First-principles data

| formula | symmetry | theory | result |
|---|---|---|---|
| Na2Co(CO3)2 | P-1 | r2SCAN+U | largest on-site spin moment (sphere-integrated) 2.64 μ_B |
| Zr3NbGa2C2 | P3m1 | r²SCAN | formation energy per atom -0.77 eV per atom |